Calculated properties

- O vacancy adjacent to the Si(001)/SiO2 interface in model 2, 1.4 Å into the amorphous SiO2 from interface 1, total charge 0, reaction: Si-Si + H2O → Si-OH + H-Si: r²SCAN + harmonic transition-state theory (remark: one path at one site in one model; only H's modes are counted, with one too many at the saddle; no tunnelling; not checked against measurements) kr,H/kr,D at 125 °C 0.9, kr,H/kr,D at 400 °C 0.9
- sublimation 1/2 In2(C8H18As)2(Et)4(s) → InAsC12H28(g) (C8H18As has SMILES CC(C)(C)[As-]C(C)(C)C), molecular crystal, SG P2/c, 2 f.u./primitive cell: PBE0-D4//rev-vdW-DF2 (remark: the same calculation in rev-vdW-DF2 missed its lab check on differences between like compounds) sublimation energy at 0 K without ZPE 164.8 kJ/mol, molar enthalpy of sublimation at T = 298 K, taken as the electronic sublimation energy minus 2RT 159.9 kJ/mol
- MoCl3 on Mo/N-terminated β-Mo2N(001): rev-vdW-DF2 (remark: this method missed its lab check on binding energies; some starts fell apart, so it may be short-lived) ΔG of adsorption at 200 °C and a pressure of 10 Pa, harmonic adsorbate model -3.83 eV, ΔG of adsorption at 300 °C and a pressure of 10 Pa, harmonic adsorbate model -3.53 eV, ΔG of adsorption at 400 °C and a pressure of 10 Pa, harmonic adsorbate model -3.24 eV
- amorphous indium gallium zinc oxide with an atomic ratio of In:Ga:Zn = 1:3:6, H atom (neighbours Ga at 1.60 Å (which has 3 O), Zn at 2.22 Å (4 O); nearest O at 2.63 and 2.79 Å) at an O vacancy holding one H (charge +1; as H on metal; the missing O was bonded to 1 Ga and 3 Zn; nearest metals Ga at 1.7 Å, Zn at 2.1 Å, Zn at 2.4 Å, Zn at 2.8 Å and Zn at 3.3 Å): HSE06 on r²SCAN geometries (remark: such values missed their lab check, which had only other elements; a learned potential made the glass) ²H QCC (C_Q) 0.064 MHz, ηQ 0.10
- W(110) with a terrace F coverage of 8.0 nm⁻², etch step *WOF3 + *F → WOF4(g) (the W is an adatom, and takes F from the terrace), in-plane supercell area: 1.13 nm2: r²SCAN+rVV10 zero-point-energy contribution to the activation barrier 0.00 eV, zero-point correction to the reaction energy to the separated products 0.00 eV
- substoichiometric polar Pca2_1 HfO2 with uncompensated oxygen vacancies occupying 3.12% of the O sublattice, -2% biaxially strained single-domain (001) film, Hf32O62 cell, axes 1 and 3 along the long axis and the fluorite-referenced polarization, respectively: GGA-PBEsol (remark: not checked against measurements) elastic constant C44 93 GPa, elastic constant C55 102 GPa, elastic constant C66 150 GPa
- 4H-silicon carbide, B_{Si}–V_{Si} complex, both defect sites at hexagonal (h) Si positions, net magnetization 3 μB in charge state -2 and 2 μB in charge state -3, with charge state -3 in a metastable structure: HSE (remark: the spin is unsure; the pair isn't bound at some charges; such barriers missed their lab check, and real ones can be far lower) Eb (Marcus), electron capture, q = -2 0.00 eV
- amorphous InGaZnO4 generated with a cooling rate of 270 K/ps, Zn atom (bonded to 3 O; 3.97 Å from the defect) at an O vacancy holding one H (charge +1; as H on metal; the missing O was bonded to 1 In and 2 Zn; nearest metals Zn at 1.8 Å, In at 2.2 Å, Zn at 2.3 Å, In at 2.8 Å and Ga at 3.1 Å): HSE06 on r²SCAN geometries (remark: such values missed their lab check; a learned potential made the glass; includes a lasting rearrangement of the glass) ⁶⁷Zn NMR quadrupolar coupling parameter C_Q 38.7 MHz
- 6-atom rhodium cluster on the (100) surface of copper, lowest-energy isomer identified, without surface reaction: RPBE (remark: the same calculation in r2SCAN+rVV10 missed its lab check; a larger cell may hold a lower, longer shape) fragmentation energy, N → 4 + 2 atoms, both fragments adsorbed 1.33 eV
- an O dangling bond (backed by three Hf) near the interface of amorphous HfO2 on monolayer MoS2, 1.8 Å into the amorphous HfO2 from interface 1, total charge 0, reaction: O-H + H′2 → O-H′ + HH′: HSE06+D3(BJ) (remark: one path at one site in one model; not checked against measurements) relative energy of the initial configuration (zero: neutral passivated defect alone + gaseous H2) 0.10 eV, transition-state energy relative to the isolated neutral passivated site and gas-phase H2 0.98 eV, ΔE of the final state (reference: passivated site alone at q = 0 and free H2) 0.19 eV
- (31-41) twin-matrix interface in HCP ruthenium: r²SCAN (remark: this method missed its lab check) grain boundary energy 2.029 J/m^2, excess volume per unit area 0.30 Å
- polar Pca2₁ phase of ZrO2 with 6.25 cat.% Ce, biaxially strained (+2%) (111) film, single Zr30Ce2O64 SQS, coherent polarization reversal, O-crossing path through Pbcm (cation planes traversed): r²SCAN (remark: not checked against measurements) ferroelectric switching energy barrier 158.1 meV per formula unit, end-point energy difference of the switching path (final minus initial) at fixed dopant arrangement -5.6 meV per formula unit, half the switched polarization along c 74.4 μC cm⁻²
- amorphous indium gallium zinc oxide with an atomic ratio of In:Ga:Zn = 10:1:1, O atom (of those within 4 Å) whose 1s level changes most at an O vacancy holding two H (charge 0): r²SCAN (remark: such values missed their lab check; a learned potential made the glass) ¹⁷O NMR quadrupolar coupling magnitude abs(C_Q), averaged over 4 sites 3.51 MHz, minimum magnitude of the ¹⁷O quadrupolar coupling constant C_Q over 4 sites 1.94 MHz, max abs(C_Q) of ¹⁷O over 4 sites 6.25 MHz, 1σ scatter of absolute ¹⁷O C_Q values over 4 sites 2.03 MHz
- w-aluminum nitride, Cr_{Al}: r²SCAN with HSE06 band edges (remark: this method missed its lab check on levels) ZPL for capture of a valence-band hole (initial charge state 0) 2.87 eV, relaxation energy E_rel (hole capture, initial charge 0) 0.75 eV, mean energy of the phonons coupled to hole capture by a centre of charge 0 82 meV, lower-bound estimate of the Huang–Rhys parameter S for hole trapping in charge state 0 9.2, classical activation barrier to radiationless hole capture at a centre of charge 0 1.49 eV, photoluminescence linewidth at 300 K for recombination of a valence-band hole with the defect in charge state 0 0.61 eV
- 180° wall between polar domains on the (10-10) plane of wurtzite CdSe, (10-10) inversion domain boundary, IDB* structure, εxx = εyy = +3% with z ∥ c: HSE06 on r²SCAN+rVV10 geometries (remark: not checked against measurements) γDW 67.3 mJ/m², energy barrier for domain-wall motion by one step, per unit area 132.0 mJ/m²
- the gas-phase ion-pair formation e⁻ + Ti(OMe)3 → Ti(OMe)2⁺ + OCH3⁻ + e⁻: B2GP-PLYP-D3(BJ)//ωB97X-D3(BJ) (remark: not checked against measurements) thermodynamic threshold energy at 0 K 9.48 eV